{"compound": "S diffusion along the coincidence interface of Rh(111) with N-terminated wurtzite AlN(000-1)", "system": "matched at 4:3 surface cells, rotated by 30°, AlN strained by -0.1% and -0.1%", "method": "DFT (PBEsol)", "remark": "the same calculation in r2SCAN missed its lab check; an idealized interface; may depend on the cell's width", "E_seg relative to the most stable bulk Rh site (negative = bound) [eV]": -1.64}
{"compound": "Ar diffusion along the Σ11 (113)[1-10] symmetric tilt grain boundary in fcc Rh", "method": "RPBE", "remark": "the same calculation in r2SCAN missed its lab check", "E_seg relative to the most stable bulk Rh site (negative = bound) [eV]": -1.06}
{"compound": "boundary diffusion of Al along the commensurate (coincidence) Rh(111)/3C-SiC(111) interface, Si termination", "system": "4:3 surface unit cells, twist angle 30°, in-plane strain in SiC of 0.7% and 0.7%", "method": "r2SCAN meta-GGA", "remark": "this method missed its lab check; an idealized interface", "E_seg relative to the most stable bulk Rh site (negative = bound) [eV]": -0.07}
{"compound": "Ar diffusion along the coincidence interface of Rh(111) with Al-terminated α-Al2O3(0001)", "system": "3:1 surface unit cells, twist angle 30°, in-plane strain in Al2O3 of -2.2% and -2.2%", "method": "DFT (PBEsol)", "remark": "the same calculation in r2SCAN missed its lab check; an idealized interface; the cell's two interfaces act on each other across the thin layer", "E_seg relative to the most stable bulk Rh site (negative = bound) [eV]": -2.70}